{"compound": "Y5HfN4", "space_group": "C2/m", "method": "r2SCAN", "bulk modulus K [GPa]": 116}
{"compound": "LaAu", "space_group": "Pnma, orthorhombic", "system": "neutral vacant La site, at the La-rich extreme", "method": "r2SCAN", "defect formation enthalpy ΔHf [eV]": 2.57}